Rh8MgY2Li [P-4m2]
functional: linear response in PBEsol
λ: 0.92

Ga2Al4Si5P5 [P-4m2]
functional: r2SCAN meta-GGA
formation energy per atom: -0.4 eV atom⁻¹